According to DFT (PBEsol), CoPt7Ge4 [#6] has an atomic volume of 14.7 Å3/atom.

According to TASK, Be2Zn2STe3 [#25] (at 0.5 gigapascals) has a median energy of optical transitions of 6.486 eV.

According to hybrid DFT (HSE06), La2Rh4FeP3 [#115] has a calculated E_gap of 0.00 eV.

At the DFT (PBEsol) level, VSn2O6 [#136] (using the MoSn2O6 cell parameters) shows a magnetization M of 0.11 μ_B/atom.